According to r²SCAN+rVV10, a pair of Mg and Hf atoms, each substituting for Al, at the 180° domain wall on the (21-30) plane of wurtzite AlN (an IDB* with a kink every 2½ cells, whose step moves those kinks, charge 0, defect at (0.333, 0.667, 0) and (-0.333, 0.333, -0.5) of the non-polar parent's cell, one defect per 82 Å² of wall) has a minimum bond length at Hf in the domain where the defect is lowest in energy of 2.00 Å and a q_Bader(Hf) in the preferred domain of 2.33 e.